Simulation summary

- amorphous oxide with a metal composition of In:Ga:Zn = 5:1:3, O atom (bonded to 2 In and 2 Zn; to 1 In and 2 Zn without the defect; 2.61 Å from the defect) at an O vacancy with one H 3.7 Å away (charge +1; as H on metal; the missing O was bonded to 3 In and 1 Zn; the metals nearest to the vacant site are Zn at 1.6 Å, In at 2.1 Å, In at 2.6 Å, Zn at 3.0 Å and In at 3.0 Å): HSE06 on r2SCAN geometries (remark: such values missed their lab check; a learned potential made the glass) C_Q(¹⁷O) -2.30 MHz
- non-crystalline In-Zn oxide of metal composition In:Zn = 5:1, O atom (bonded to 4 In at 2.10 to 2.29 Å), defect-free quenched configuration #4: HSE06 on r2SCAN geometries (remark: such values missed their lab check; a learned potential made the glass) C_Q(¹⁷O) 3.59 MHz
- amorphous Ga-Zn oxide (Ga:Zn = 5:1), O atom (neighbours Ga at 1.86 Å (which has 4 O), Ga at 1.89 Å (4 O), Ga at 1.98 Å (4 O); 1.81 Å from the defect) at an O vacancy (charge +2; the missing O was bonded to 3 Ga; nearest metals Ga at 1.8 Å, Ga at 2.4 Å, Ga at 2.6 Å, Ga at 2.9 Å and Ga at 3.3 Å): r2SCAN (remark: such values missed their lab check; a learned potential made the glass; includes a lasting rearrangement of the glass) C_Q(¹⁷O) 5.74 MHz, quadrupolar asymmetry parameter ηQ 0.39
- non-crystalline Ga2O3, O atom (bonded to 3 Ga; 3.84 Å from the defect) at interstitial H (charge -1; as H on metal; nearest metals Ga at 1.5 Å, Ga at 2.6 Å, Ga at 2.6 Å, Ga at 2.7 Å and Ga at 3.4 Å): r2SCAN (remark: such values missed their lab check; a learned potential made the glass; usually not the lowest form at this charge) C_Q(¹⁷O) 5.83 MHz, quadrupolar asymmetry parameter ηQ 0.54